Computed values

According to transition-state theory on HSE06-D3(BJ)//r²SCAN+rVV10, the reaction O-H* + SnBr4 → O-SnBr3* + HBr (first ligand exchange) on α-cristobalite SiO2(101) with 4.9 single silanols per nm² (1.63 nm² cell) (remark: r2SCAN+rVV10 missed its lab check on barriers; the products lie above the transition state) has a log10 of the rate of crossing the barrier in s⁻¹ (from the gas at 1 Torr, per free site, 100 °C) of -3.0, a log10 of the rate of crossing the barrier in s⁻¹ (from the gas at 1 Torr, per free site, 200 °C) of -2.6, a log10 of the rate of crossing the barrier in s⁻¹ (from the gas at 1 Torr, per free site, 300 °C) of -2.4, a log10 of the rate of crossing the barrier in s⁻¹ (from the gas at 1 Torr, per free site, 400 °C) of -2.2, a log10 of the rate constant of crossing the barrier in s⁻¹ (from the adsorbed state, 100 °C) of 1.1 and a log10 of the rate constant of crossing the barrier in s⁻¹ (from the adsorbed state, 200 °C) of 3.3.

At the transition-state theory on rev-vdW-DF2//r²SCAN+rVV10 level, the etch step (*Ge)GeH(OH)2 + HCl(g) → *GeH + GeHCl(OH)2(g) (HCl breaking the last Ge-Ge back bond) on Ge(111) surface with each topmost Ge atom bonded to one H atom (1.25 nm² cell) (remark: r2SCAN+rVV10 missed its lab check on barriers) shows a log10 of the rate of crossing the barrier in s⁻¹ (from the gas at 1 Torr, per free site, 25 °C) of -14.4, a log10 of the rate of crossing the barrier in s⁻¹ (from the gas at 1 Torr, per free site, 250 °C) of -7.3, a log10 of the rate of crossing the barrier in s⁻¹ (from the gas at 1 Torr, per free site, 600 °C) of -3.4, a log10 of the rate constant of crossing the barrier in s⁻¹ (from the adsorbed state, 25 °C) of -10.3, a log10 of the rate constant of crossing the barrier in s⁻¹ (from the adsorbed state, 250 °C) of -0.7 and a log10 of the rate constant of crossing the barrier in s⁻¹ (from the adsorbed state, 600 °C) of 4.4.